Computed values

When ZrSe2 in P21/c is calculated with GFN1-xTB (tight binding), the highest phonon frequency at q = 0 for the cell used in the calculation is 235.6 cm-1.
We ran MACE-MPA-0 (machine-learned potential) on tetragonal Nb2ZrSnO8 in I-42m and found that its highest phonon frequency at q = 0 for the cell used in the calculation is 612.4 cm-1.